Computed values

Formula	Space group	System	Theory	Result
Nb4InC2	Cmcm	-	DFT-r2SCAN	volume 15 Å³/atom
trigonal NdSiBO₅	P3₁, trigonal	-	DFT-r2SCAN	volume 11 Å³/atom
orthorhombic LuPd₂Si (201)	Pnma, orthorhombic	-	DFT-r2SCAN	work function 4.0 eV
Cd2TeSe	P-4m2	temperature: 300, bands: hse06, carriers: electrons, doping: 19	strained cells' stresses (r2SCAN+rVV10)	longitudinal modulus, as AMSET was given it 66 GPa
monoclinic Rh₄GeAs₃	Pm, monoclinic	-	DFT-r2SCAN	spread of the superconducting gap over the Fermi surface in r2SCAN 70 %; coherence length without defects in r2SCAN 185 nm; London penetration depth without defects in r2SCAN 81 nm; product of λ and the phonons' mean square energy 174 meV²; logarithmic mean energy of the phonons that couple in r2SCAN 15.4 meV
tetragonal AgMg₂InTe₄	I-42m, tetragonal	temperature: 300	DFT-r2SCAN	lattice thermal conductivity along c at 300 K by the Boltzmann equation in r2SCAN 2.66 W/(m K)
hexagonal Hf₃GaC₂	P6₃/mmc, hexagonal	-	DFT-r2SCAN	shear modulus 130 GPa; Young's modulus 311 GPa
triclinic Sr₁₂Co₁₀O₂₇	P1, triclinic	-	r2SCAN+U	largest atomic moment 2.61 μB; magnetisation 0.00 T; lead of parallel spins over the best other order -60 meV per magnetic atom
V3Te	Pm-3n	(110) surface	DFT-r2SCAN	surface energy 1.7 J/m2
rhombohedral PaV₃O₆	R3, rhombohedral	-	r2SCAN, with HSE06's ε∞	largest coupling of a longitudinal thickness vibration 1.1 %; largest longitudinal piezoelectric voltage coefficient 32.1 mV m/N; largest harvesting figure e31,f²/ε 5.1 GPa; largest coupling of a shear thickness vibration 2.7 %
orthorhombic Ni₃Cu₁₃ (013)	Amm2, orthorhombic	ISPIN = 1	DFT-r2SCAN	surface energy 1.8 J/m2
rhombohedral Bi₆VO₁₂	R-3, rhombohedral	-	r2SCAN, with independent particles	film's extinction coefficient k at 193 nm 1.39; film's refractive index n at 193 nm 2.20
monoclinic Cu₆Sn₅ (021)	-	-	DFT-r2SCAN	surface energy 0.9 J/m2
monoclinic CsCu₃TiSe₄	P2, monoclinic	-	r2SCAN+rVV10	shear modulus 15 GPa; Young's modulus 38 GPa
Y4Ga2O	I4/mmm	(103) surface	DFT-r2SCAN	surface energy 1.1 J/m2
rhombohedral Hg₄In₅Te	R-3m, rhombohedral	-	r2SCAN+rVV10, for the best-conducting or the mean polarisation	energy of the lowest plasmon for the best-conducting or the mean polarisation 10.98 eV